First-principles data

crystal; space group; case; theory; remark; result
SiC; P63mc; As on Si's site at the C core of the basal 90° Shockley partial, 4H polytype, Burgers vector 1/3⟨1-100⟩, line along ⟨11-20⟩, glide plane (0001), core structure: glide set, with the single-period reconstruction, one defect per 12.3 Å of line; r2SCAN; not checked against measurements; charge transition level ε(+1/-1) at the dislocation core, relative to the bulk VBM 1.83 eV
aluminum nitride; P6_3mc; Al-site Cr at an a+c mixed threading dislocation (TMD), 1/3⟨11-23⟩(1-100) slip system, dislocation line along [0001], lowest-energy core configuration found, 1 defect per 10.0 Å of dislocation length; HSE06 on r2SCAN geometries; not checked against measurements; "charge transition level ε(0/-1) in the bulk, relative to the VBM 3.58 eV; charge transition level ε(-1/-2) in the bulk, relative to the VBM 5.11 eV"
silicon; Fd-3m; As on an interstitial site at the Shockley partial with a 90° angle between Burgers vector and dislocation line, Burgers vector 1/6⟨112⟩, line along ⟨110⟩, glide plane (111), core structure: glide set, with the single-period reconstruction, one defect per 15.4 Å of line; r2SCAN; not checked against measurements; "charge transition level ε(0/-1) at the dislocation core, relative to the bulk VBM 0.43 eV; charge transition level ε(+3/0) in the bulk, relative to the VBM 0.16 eV; charge transition level ε(0/-1) in the bulk, relative to the VBM 0.51 eV"